First-principles data

| Compound | Case | Theory | Remark | Φ_n(P away from electrode) − Φ_n(P toward electrode) [eV] |
|---|---|---|---|---|
| a shorted capacitor of polar (Pca21) ZrO2 (111) between V-ended VN(111) electrodes | 6 cation planes thick, rock-salt VN strained to fit the film, abrupt single-domain model, polarization counted from cubic fluorite | RPBE on r²SCAN+rVV10 geometries | the same calculation in r2SCAN+rVV10 missed its lab check; the electrode is strained by up to 6.5%; an electrode reconstructed; includes any change in the interface's bonding | -0.29 |
| zero-bias junction of w-Zn0.67Mg0.33O(0001) with Ta-terminated TaN(111) on both sides | thickness: 8 cation planes, alloy ordering: zigzag chains of the minority cation, electrodes: B1 TaN strained to the film, domain state: single | RPBE on r²SCAN+rVV10 geometries | the same calculation in r2SCAN+rVV10 missed its lab check; an interface reacted; carriers spilled into the film in r2SCAN+rVV10, so barriers and fields reflect a pinned band edge, not the interface; includes any change in the interface's bonding | 0.42 |